Simulation summary

## cubic HfCo<sub>2</sub>Sn in Pm-3m, cubic
PBEsol results
formation energy per atom: -0.30 eV atom⁻¹

## stishovite (SiO2) in P42/mnm
LDA results
remark: doubtful: it includes the strain energy of another functional's geometry
formation energy per atom: -3.16 eV atom⁻¹
observed: formation enthalpy -874.4 kJ/mol, or -3.0207 eV/atom (stishovite, 298 K)

## tetragonal Nb<sub>2</sub>Cr<sub>3</sub> in I4/mmm, tetragonal
MS-B86bl results
remark: doubtful: it includes the strain energy of another functional's geometry
formation energy per atom: 0.14 eV atom⁻¹

## monoclinic HfW<sub>2</sub>N<sub>3</sub> in P2<sub>1</sub>/m, monoclinic
rev-vdW-DF2 results
remark: doubtful: it includes the strain energy of another functional's geometry
formation energy per atom: -0.74 eV atom⁻¹